DFT results

orthorhombic ZnY2GeN4 (space group Fmm2, #42) by PBEsol → onset of strong absorption (10 per μm) 2.840 eV, reflectance at 589 nm 25.98 %, refractive index at 589 nm 3.076, extinction coefficient at 589 nm 0.100, refractive index at 193 nm 1.933, extinction coefficient at 193 nm 1.648
AgZn2AlSe4 (space group I-42m) by HISS → computed widest gap near the Fermi level 2.659 eV, computed gap between filled and empty levels 2.659 eV
monoclinic AuSnSbTe3 (space group P2_1/m, #11), (0 1 0) surface, 8.6-Å-thick slab by HISS (remark: doubtful: it includes the strain energy of another functional's geometry) → surface energy 0.11 J/m²
trigonal SnGeSi4 (space group P-3m1, #164), neutral interstitial Ge (Ge_{i}), supercell size: 36 atoms by revTPSS → density of states within about 0.4 eV of the Fermi level 0.149 states/eV per atom
hexagonal BaGaGe (space group P6_3/mmc, #194) by r2SCAN → density of states within about 0.4 eV of the Fermi level 0.414 states/eV per atom
CsCaMnCl6 (space group C2), neutral Cu interstitial, 27-atom cell by PBEsol → net spin moment of the cell 13 μB, largest spin moment on one atom 4.250 μB
tetragonal Ta5Mo2 (space group I4/mmm, #139), (1 0 0) surface, 6.4-Å-thick slab by PBEsol → computed band gap 0.00 eV
cubic Sc4Hf4CoIr3Cu4 (space group P-43m, #215) by BEEF-vdW (remark: doubtful: it includes the strain energy of another functional's geometry) → energy of mixing from ScHfIrCu and ScHfCoCu in the F-43m structure 0.902 meV/atom
tetragonal ordered Ta0.5Nb0.5Mo (space group P4/mmm, #123), (1 1 0) surface, 6.8-Å-thick slab by r2SCAN+SOC → work function 4.67 eV
TiVN (space group P3m1), (11-20) surface, 4.3 Å film by HSE06 (remark: doubtful: it includes the strain energy of another functional's geometry) → surface energy 2.95 J/m²
trigonal nickel(II) perrhenate (space group P-3m1, #164) by r2SCAN+rVV10 (remark: doubtful) → mean electron mass 4.52 electron masses
tetragonal V3B2 (space group P4/mbm, #127), (1 0 1) surface, 9.2-Å-thick slab by r2SCAN → surface energy 4.05 J/m²
monoclinic ordered Sn0.5Si2Ge1.5C (space group Cm, #8), Bi on the Si site (Bi_{Si}) (next to 2 C), site fraction 1/12 by r2SCAN → density of states within about 0.4 eV of the Fermi level 0.151 states/eV per atom
CaTcF6 (space group Fm-3m) by r2SCAN → lattice constant a 8.347 Å
monoclinic La8AgCu2 (space group C2/m, #12) by PET-OMAD-S (machine-learned potential) → volume 27.9 Å³ per atom
tetragonal ordered InP0.5As0.5 (space group P4/mmm, #123), Ge on the As site (Ge_{As}), site fraction 1/8 by r2SCAN → lattice constant a 3.953 Å, lattice constant c 5.603 Å, mean distance from the doped site to its 6 nearest neighbours 2.829 Å, change in volume per atom 0.314 %
Sc3GeS2 (space group P-3m1), Ta substituting for Sc (next to 6 S), 16.7% Ta by WC → density of states within about 0.4 eV of the Fermi level 0.510 states/eV per atom
tetragonal Sc5Ru4In (space group P4/mmm, #123), (1 1 0) surface, 9.1-Å-thick slab by r2SCAN+D3(BJ)-ATM → density of states within about 0.2 eV of the Fermi level 0.710 states/eV per atom
cubic Rb2RuI6 (space group Fm-3m, #225) by HSE06 (remark: doubtful: the run may have ended in a false, metastable or unconverged electronic or spin state) → mean electron mass 1.45 electron masses
SrCa2Ir (space group Cmcm), (001) surface, 9.2 Å film by PBEsol → computed band gap 0.00 eV
cubic RuFeRhGa (space group F-43m, #216), (1 1 0) surface, 4.2-Å-thick slab by WC → net moment 0.90 μB per atom
tetragonal YMn2Al5 (space group I4/mmm, #139), neutral Y-on-Al antisite defect (Y_{Al}) (12-fold site), supercell size: 32 atoms by r2SCAN → mean outward shift of the defect site's first shell of neighbours 0.072 Å, largest shift of a host atom 0.100 Å
In5GaN4As2 (space group Cm), neutral In vacancy (site 2 of 5), 24-atom cell by r2SCAN+SOC → density of states within about 0.4 eV of the Fermi level 0.184 states/eV per atom
HfRhSi, (100) film, about 13 Å thick by HISS → density of states within about 0.2 eV of the Fermi level 0.367 states/eV per atom